First-principles data

We ran HSE06 on r2SCAN geometries on an O vacancy (charge +1; the missing O was bonded to 2 Ga and 1 Zn; nearest metals Ga at 2.3 Å, Zn at 2.7 Å, Ga at 3.2 Å, Ga at 3.3 Å and Zn at 3.5 Å) in amorphous InGaZnO4 (a-InGaZnO4) (remark: not checked against measurements; a learned potential made the glass; this form is never the stable one in HSE06) and found that its rms width of the whole ESR spectrum from In, Ga and H hyperfine coupling is 55.0 mT, its standard deviation σ of the entire In, Ga and H hyperfine pattern in ESR after removing the nucleus with the largest contribution is 4.0 mT and its effective fraction of the ~170-atom cell over which the spin is delocalised (participation ratio) is 0.041.